[r2SCAN] Mg₅Ni (P6̄2m, #189), Sn on the Mg site (next to 10 Mg and 2 Ni), 1/30 substitution: lattice constant a = 5.260 Å, lattice constant c = 4.748 Å, mean distance from the doped site to its 12 nearest neighbours = 2.994 Å, change in volume per atom = -0.091 %